Calculated properties

SiC [F-43m], undissociated screw dislocation with interstitial Li at its core,, Burgers vector 1/2⟨110⟩, line along ⟨110⟩, core structure: glide set, reconstructed with a double period, one defect per 12.3 Å of line by HSE06 on r2SCAN geometries (remark: the same calculation in r2SCAN missed its lab check in Si) => defect–dislocation interaction energy at defect charge q = +1, with attraction counted as positive 0.71 eV